Simulation summary

1. adsorbate-free Co(0001), surface Co atom (bonded to 9 Co, and to Cl and Ti of the adsorbate; 0.1 Å above the adsorbate-free surface's top heavy atom; one of 2 alike) beside the adsorbed product of the step TiCl3* → TiCl2* + Cl* (earlier: TiCl4 dissociates at its bond to Cl), coverage 1.19 per nm²: r2SCAN+rVV10 (remark: the product may have lower forms) min. Co-Co bond distance 2.43 Å, maximum Co–Co bond length 2.50 Å, substrate–adsorbate bond distance d(Co–Cl) 2.54 Å, substrate–adsorbate bond distance d(Co–Ti) 2.80 Å
2. wurtzite Al0.67Sc0.33N alloyed with Si at 4.17% of the metal sites and C at 4.17% of the non-metal sites, stress-free, one quasi-random Al30Sc16Si2C2N46 cell, uniform polarization reversal through the layered hexagonal structure: DFT (LDA) (remark: the same calculation in r2SCAN+rVV10 missed its lab check; real films switch at far lower fields) intrinsic coercive field from max. dE/dP along the path, forward switching 10.5 MV/cm, backward-switching intrinsic E_c, from the steepest gradient of the energy–polarization path 9.0 MV/cm
3. O vacancy near the o-Hf0.5Zr0.5O2(100)/a-Al2O3 interface, 2.3 Å into the amorphous Al2O3 from interface 1, total charge 0, reaction: the O vacancy + H2 → 2 H on its cations: HISS + transition-state theory with a kT/h prefactor (remark: one path at one site in one model; not checked against measurements) log₁₀ of the forward reaction rate (s⁻¹) including zero-point energy at 125 °C 1.5, log₁₀ of the forward reaction rate (s⁻¹) including zero-point energy at 400 °C 6.4, log10 k_−1 (k_−1 in s⁻¹, reverse step, ZPE-corrected) at 125 °C -15.3, log10 k_−1 (k_−1 in s⁻¹, reverse step, ZPE-corrected) at 400 °C -3.5
4. amorphous indium-zinc oxide (1:1 In:Zn), In atom (bonded to 5 O; 2.20 Å from the defect) at an O vacancy (charge +2; the missing O was bonded to 2 In and 2 Zn; nearest metals In at 2.2 Å, Zn at 2.3 Å, Zn at 2.5 Å, In at 2.7 Å and Zn at 2.9 Å): LAK on r2SCAN geometries (remark: such values missed their lab check, which had only other elements; a learned potential made the glass; includes a lasting rearrangement of the glass; the sign means little, as η is near 1) ¹¹⁵In NQCC (C_Q) 295 MHz
5. Cu2O (Pn-3m), Cl on O's site next to N on O's site, charge 0: DFT (r2SCAN) Cu Bader charge (one atom, 5.1 Å from the defect center) 0.55 e, Cu Bader charge (one atom, 5.2 Å from the defect center) 0.55 e, Cu Bader charge (one atom, 5.7 Å from the defect center) 0.55 e
6. a free-standing (101) film of 8 cation layers cut from polar orthorhombic (Pca21) Hf0.5Zr0.5O2, polar axis c, Hf and Zr in alternate planes, with 3 H2O taken up on each face and 1 × (H⁺ taken off on the positive face and H⁺ added on the negative face) per 37 Å² cell: r2SCAN+rVV10 (remark: not checked against measurements; the bare film is only metastable) change in total energy per cell when the adsorbate-free film takes up H2O (negative if stabilizing) -10.593 eV
7. pyridine adsorbed on α-cristobalite SiO2(101) with 4.9 Si-H per nm², coverage 0.61 per nm², intact: r2SCAN+rVV10 net QTAIM charge of the adsorbate 0.01 e, shift in the local vacuum level above the surface upon adsorption -0.28 eV
8. V_N defect in the interface region of Si3N4 on GaN(1-100), 6.3 Å into the GaN from interface 2, at a site bonded to 4 Ga: TASK (remark: one site in one model; the same calculation in HSE06 missed its lab check) thermodynamic charge transition level ε(+1/0) referenced to the GaN valence band maximum 2.59 eV, thermodynamic charge transition level ε(0/-1) referenced to the GaN valence band maximum 2.67 eV
9. Al3Hf (I4/mmm, no. 139), D022 structure: DFT (r2SCAN) bulk N(E_F) 0.289 states/(eV atom)
10. InAs, Sn-for-As substitution (Sn_As), charge +1, 2 unpaired electrons, no free-carrier scattering: PBEsol (partly with r2SCAN force constants) + T-matrix and Boltzmann transport (remark: the same calculation in r2SCAN missed its lab check on dopants that give free carriers; the defect's scattering is probably a little low; leaves out scattering by the defect's spin or reorientation; rough, as its electronic state depends on the k-points; the host's gap nearly or wholly closes in this functional) lattice heat conductivity for 1 × 10¹⁷ defects per cubic centimetre at 300 K 20.8 W/(m K), 300 K lattice thermal conductivity at a defect density of 1E18 cm-3 20.4 W/(m K), 300 K lattice thermal conductivity at a defect density of 1E19 cm-3 17.8 W/(m K), 300 K lattice thermal conductivity at a defect density of 1E20 cm-3 11.1 W/(m K), lattice part of the thermal conductivity at 300 K with 1 × 10²¹ defects per cm³ 5.13 W/(m K)
11. SiO2/Si(001), regular Si-Si bond with added 2 F (charge 0; 1.1 Å into the amorphous SiO2 from the interface; nearest its centre are Si at 1.2 Å, F at 1.4 Å and O at 1.5 Å) in a stack: PBEsol on HSE06 geometries (remark: atoms' shifts narrowly missed their lab check; one small model of the interface; atoms move off their sites) O 1s ΔBE due to the defect (initial state, single atom, r = 3.3 Å from the defect centre) -0.06 eV, defect-induced initial-state Si 2p binding-energy shift for one atom 3.4 Å from the defect center (lower-valued of 2 site types at that distance) 0.01 eV, defect-induced initial-state Si 2p binding-energy shift for one atom 3.4 Å from the defect center (higher-valued of 2 site types at that distance) 0.08 eV, O 1s ΔBE due to the defect (initial state, single atom, r = 3.6 Å from the defect centre) 0.01 eV, Si 2p ΔBE due to the defect (initial state, single atom, r = 3.6 Å from the defect centre) 0.16 eV, O 1s ΔBE due to the defect (initial state, single atom, r = 3.7 Å from the defect centre) 0.06 eV
12. amorphous Al2O3 with 7.2 OH per nm², band of the bend of OH bonded to three Al (the lower in wavenumber of 2 such; one mode per cell) at the reacting site before the step O-H* + HfCl4 → O-HfCl3* + HCl, 1.1 nm² cell: DFT (PBEsol) (remark: not checked against measurements; one small patch, and a learned potential made the glass; other bonds also changed, which the equation doesn't show) IR intensity per cell with the field normal to the surface 12 km/mol